First-principles data

| Formula | Case | Theory | Remark | Result |
|---|---|---|---|---|
| clean monoclinic HfO<sub>2</sub>(001) surface | C atom (bonded to 2 C and O) of intact adsorbed acetylacetone (enol), coverage 0.95 per nm² | PBEsol ΔSCF on r2SCAN+rVV10 geometries | its lab check passed, but had no case like this; the surface is metastable, as it has a lower form; at best metastable, as a reacted form is lower; a bond of the surface opens | core-level C 1s binding energy (from the vacuum level of the adsorbate-free surface, calibrated to one measured line) 291.86 eV |
| bare Cu(111) | C atom (bonded to H and 2 C, and to Cu of the surface; one of 2 alike) of intact adsorbed benzaldehyde, coverage 1.14 per nm² | PBEsol ΔSCF on r2SCAN+rVV10 geometries | its lab check passed, but had no case like this | core-level C 1s binding energy (from the Fermi level, calibrated to one measured line) 284.50 eV |
| clean (110) surface of molybdenum | C atom (bonded to 2 H, C and S) of intact adsorbed BuSH, coverage 0.89 per nm² | PBEsol ΔSCF on r2SCAN+rVV10 geometries | its lab check passed, but had no case like this; at best metastable, as a reacted form is lower | core-level C 1s binding energy (from the Fermi level, calibrated to one measured line) 285.09 eV |
| amorphous Al<sub>2</sub>O<sub>3</sub> surface at a coverage of 7.2 OH per nm² | C atom (in CH3; bonded to 3 H, and to O of the surface) of reacted CH2 (turned into CH3 (with H from the slab, on O)), coverage 0.90 per nm² | PBEsol ΔSCF on r2SCAN+rVV10 geometries | one small patch, and a learned potential made the glass; the surface is metastable, as it has a lower form; other products may be lower | core-level C 1s binding energy (from the vacuum level of the adsorbate-free surface, calibrated to one measured line) 291.58 eV |
| clean (0001) surface of ruthenium | C atom (in C14H17Ru; bonded to H, 2 C and Ru, and to 2 Ru of the surface) of the adsorbed product of the step Ru(EtCp)2 → C14H17Ru* + H* (Ru(EtCp)2 dissociates at a C-H bond of an ethyl's CH3), coverage 0.99 per nm² | RPBE ΔSCF on r2SCAN+rVV10 geometries | its lab check passed, but had no case like this; the product may have lower forms | core-level C 1s binding energy (from the Fermi level, calibrated to one measured line) 285.41 eV |
| bare Rh(111) | C atom (in C2H5; bonded to 2 H and C, and to Rh of the surface) of the adsorbed product of the step ZnEt2 → ZnEt* + Et*, coverage 1.01 per nm² | r2SCAN ΔSCF on r2SCAN+rVV10 geometries | its lab check passed, but had no case like this; the product may have lower forms | core-level C 1s binding energy (from the Fermi level, calibrated to one measured line) 282.94 eV |
| dried amorphous SiO2, with strained, exposed Si and 1.4 free OH per nm² | C atom (bonded to 3 F and C) of intact adsorbed CF3COOH, coverage 0.69 per nm² | HSE06 ΔSCF on r2SCAN+rVV10 geometries | its lab check passed, but had no case like this; one small patch, and a learned potential made the glass; the surface is metastable, as it has a lower form; at best metastable, as a reacted form is lower; less sure, as electrons probably drifted into a level that the hole pulls down | core-level C 1s binding energy (from the vacuum level of the adsorbate-free surface, calibrated to one measured line) 300.15 eV |
| clean AlN(10-10) surface | C atom (in C6H18HfN3; bonded to 3 H and N; C-N 1.46 Å) of the adsorbed product of the step Hf(NMe2)4 → Hf(NMe2)3* + NMe2*, coverage 1.08 per nm² | r2SCAN ΔSCF on r2SCAN+rVV10 geometries | its lab check passed, but had no case like this; the product may have lower forms | core-level C 1s binding energy (from the vacuum level of the adsorbate-free surface, calibrated to one measured line) 290.33 eV |
| amorphous Si3N4 with 4.3 NH2 and 4.3 NH per nm² | C atom (bonded to 3 H and C; one of 2 alike) of intact adsorbed AlMe2(OiPr), coverage 0.86 per nm² | PBEsol ΔSCF on r2SCAN+rVV10 geometries | its lab check passed, but had no case like this; one small patch, and a learned potential made the glass; the surface is metastable, as it has a lower form | core-level C 1s binding energy (from the vacuum level of the adsorbate-free surface, calibrated to one measured line) 288.43 eV |
| 2×1-reconstructed Si(100) slab with both atoms of every dimer singly Cl-terminated | C atom (in C2H5; bonded to 3 H and C) of reacted AlEt3 (split into C4H10AlCl (with Cl from the slab, with no bond to the surface) and C2H5 (on Si)), coverage 0.85 per nm² | HSE06 ΔSCF on r2SCAN+rVV10 geometries | its lab check passed, but had no case like this; other products may be lower | core-level C 1s binding energy (from the vacuum level of the adsorbate-free surface, calibrated to one measured line) 289.53 eV |
| bare NiSi (010) substrate (Pnma axes, b < a, c) | C atom (in C2H5Zn; bonded to 2 H, C and Zn, and to Ni of the surface) of reacted ZnEt2 (split into C2H5Zn (on Ni and Si) and C2H5 (on Si)), coverage 0.44 per nm² | RPBE ΔSCF on r2SCAN+rVV10 geometries | its lab check passed, but had no case like this; the thin slab distorts; the surface is metastable, as it has a lower form; other products may be lower | core-level C 1s binding energy (from the Fermi level, calibrated to one measured line) 283.48 eV |
| (111) surface of TiN with a full oxygen overlayer where the next nitrogen layer would lie and hydrogen on every third oxygen atom | C atom (bonded to 2 H, C and Ga; one of 3 alike) of intact adsorbed GaEt3, coverage 1.08 per nm² | r2SCAN ΔSCF on r2SCAN+rVV10 geometries | its lab check passed, but had no case like this; an idealized termination; the hole is probably overscreened in this small cell | core-level C 1s binding energy (from the Fermi level, calibrated to one measured line) 284.08 eV |
| bare Ir(111) | C atom (in CH; bonded to H, and to 3 Ir of the surface) of reacted CH2 (split into CH (on Ir) and H (on Ir)), coverage 0.98 per nm² | RPBE ΔSCF on r2SCAN+rVV10 geometries | other products may be lower | core-level C 1s binding energy (from the Fermi level, calibrated to one measured line) 283.76 eV |
| bare TiSi<sub>2</sub> (001) substrate (C54 phase) | C atom (in C2H6AlCl; bonded to 3 H and Al, and to Ti of the surface; one of 2 alike) of reacted AlMe2Cl (inserted into a surface bond), coverage 0.64 per nm² | PBEsol ΔSCF on r2SCAN+rVV10 geometries | its lab check passed, but had no case like this; the thin slab distorts; the surface is metastable, as it has a lower form; other products may be lower | core-level C 1s binding energy (from the Fermi level, calibrated to one measured line) 284.07 eV |
| gaseous pyrrolidine | C atom (bonded to 2 H and 2 C; one of 2 alike), isolated molecule | RPBE ΔSCF on r2SCAN+rVV10 geometries | - | core-level C 1s binding energy (from the vacuum level, calibrated to one measured line) 290.42 eV; core-level C 1s binding-energy shift (relative to C bonded to 4 H in gaseous CH4) -0.42 eV |
| clean monoclinic ZrO<sub>2</sub>(-111) surface | C atom (bonded to 3 H and C) of intact adsorbed EtSH, coverage 0.75 per nm² | r2SCAN ΔSCF on r2SCAN+rVV10 geometries | its lab check passed, but had no case like this | core-level C 1s binding energy (from the vacuum level of the adsorbate-free surface, calibrated to one measured line) 290.16 eV |
| clean (110) surface of tungsten | C atom (in C8H23HfN4; bonded to 2 H and N, and to 3 W of the surface) of reacted Hf(NMe2)4 (split into C8H23HfN4 (on W) and H (on W)), coverage 0.88 per nm² | r2SCAN ΔSCF on r2SCAN+rVV10 geometries | its lab check passed, but had no case like this; other products may be lower | core-level C 1s binding energy (from the Fermi level, calibrated to one measured line) 285.46 eV |
| Si-terminated bare CoSi<sub>2</sub>(111) surface (outermost trilayer Si-Co-Si) | C atom (bonded to H and 2 O) of intact adsorbed HCOOH, coverage 0.91 per nm² | RPBE ΔSCF on r2SCAN+rVV10 geometries | its lab check passed, but had no case like this; at best metastable, as a reacted form is lower | core-level C 1s binding energy (from the Fermi level, calibrated to one measured line) 287.25 eV |
| hydroxylated (111) surface of MgO with a bridging OH coverage of 13.1 nm⁻² | C atom (bonded to 3 H and Al; one of 2 alike) of intact adsorbed AlMe2Cl, coverage 1.09 per nm² | PBEsol ΔSCF on r2SCAN+rVV10 geometries | its lab check passed, but had no case like this | core-level C 1s binding energy (from the vacuum level of the adsorbate-free surface, calibrated to one measured line) 286.64 eV |
| hydroxylated (0001) slab of wurtzite ZnO (bridging OH: 5.6 nm⁻²) | C atom (in C6H18N3Zr; bonded to 3 H and N; one of 6 alike) of the adsorbed product of the step O-H* + Zr(NMe2)4 → O-Zr(NMe2)3* + HNMe2, coverage 0.92 per nm² | r2SCAN ΔSCF on r2SCAN+rVV10 geometries | its lab check passed, but had no case like this; the slab has an unscreened polarization field; the slab's own field lowers the top's lines by roughly 0.2 eV against the substrate's; the product may have lower forms | core-level C 1s binding energy (from the vacuum level of the adsorbate-free surface, calibrated to one measured line) 288.64 eV |
| clean RuAl(110) surface | C atom (in C10H9Co2O4; bonded to O and Co, and to 2 Ru and Al of the surface) of reacted dicobalt hexacarbonyl tert-butylacetylene (split into C10H9Co2O4 (on Al and Ru), 2 × CO (on Ru) and H (on Ru)), coverage 1.00 per nm² | PBEsol ΔSCF on r2SCAN+rVV10 geometries | its lab check passed, but had no case like this; other products may be lower | core-level C 1s binding energy (from the Fermi level, calibrated to one measured line) 285.60 eV |